Calculated properties

CdIn2SiO6 (space group R3) (+1.5% biaxial strain in the (0001) plane) was studied in EV93, where its calculated minimum direct band gap equals 1.905 eV. Within HSE06 hybrid DFT, BaLa2Ir (space group R3m) is found to have a calculated VBM–CBM gap of 0.00 eV. SiSSe (space group C2/m) (-4.5% biaxial strain in the (001) plane) was studied in rVV10, where its lowest q = 0 optical phonon frequency ν_opt (minus sign if imaginary) equals 66.79 cm⁻¹. Ti3Zn2Si (space group P4/mmm) was studied in r2SCAN+SOC, where its calculated VBM–CBM gap equals 0.00 eV. Sr3Bi2Se4Te2 (space group R-3m) was studied in r2SCAN+D3(BJ), where its electron effective mass equals 0.21 m_0. Within MS-B86bl, CoGaSn (space group F-43m) is found to have an electronic density of states near the Fermi level (within about 0.2 eV) of 0.645 states/eV per atom and an average Fermi velocity of 6.206 10⁵ m/s. Within PET-OMAD-S (machine-learned potential), SrCaLi2Sn2 (space group P-3m1) is found to have a lowest q = 0 optical phonon frequency ν_opt (minus sign if imaginary) of 68.37 cm⁻¹. TiNbSi2 (space group Immm) was studied in RPA@r2SCAN (remark: doubtful: it includes the strain energy of another functional's geometry), where its formation energy per atom equals -0.40 eV/atom.